| compound | case | method | remark | quadrupole coupling C_Q of ⁷¹Ga [MHz] |
|---|---|---|---|---|
| InGaZnO₄ (amorphous, low density, 4.75 g/cm³) | Ga atom (bonded to 4 O; 3.72 Å from the defect) at an O vacancy holding two H (charge 0; as two H on metals; the missing O was bonded to 2 In, 1 Ga and 1 Zn; nearest metals In at 2.0 Å, Ga at 2.3 Å, In at 2.5 Å, Zn at 2.5 Å and Zn at 3.4 Å) | HSE06 on r2SCAN geometries | such values missed their lab check; a learned potential made the glass | -26.4 |